Calculated properties

one-shot HSE06 on r2SCAN+rVV10 orbitals and geometries run on a free-standing (110) film of 8 cation layers cut from monoclinic (P21/c) HfO2, with 3 NH3 taken up on each face per 38 Å² cell (remark: this method missed its lab check; some molecules are loosely bound and turn easily; sensitive to the arrangement of H; the k-mesh can miss a band edge) finished: bulk-referenced ionization potential (average of the two surfaces) = 6.22 eV
HSE06 on r2SCAN+rVV10 geometries run on polar o-phase (Pca21) ZrO₂ (010) film with 6 layers of metal ions and vacuum on both sides, polar c axis, 2×1 supercell, clean surfaces (remark: not checked against measurements; the k-mesh can miss a band edge) finished: mean IE of the two faces = 8.76 eV, electron affinity referenced to the mean vacuum level of the two surfaces = 3.61 eV, calculated band gap E_g (counting any surface states) = 5.15 eV
r2SCAN+rVV10 run on a free-standing (110) film of 8 cation layers cut from polar orthorhombic (Pca21) Hf0.5Zr0.5O2, polar axis c, Hf and Zr in alternate planes, with 1 H2O taken up on each face per 37 Å² cell (remark: the same calculation in HSE06 missed its lab check; sensitive to the arrangement of H; the k-mesh can miss a band edge) finished: bulk-referenced ionization potential (average of the two surfaces) = 6.44 eV